Crystal & Symmetry & Method & Mass per unit volume [g/cm^3] & Decomposition energy (negative if stable) [meV per atom] & Cohesive energy per atom [eV/atom] & D(E$_F$) [per eV per atom] \\
\hline
Hf3AlO & Cmcm & r2SCAN & 11.71 & 47 & 6.47 & 0.48 \\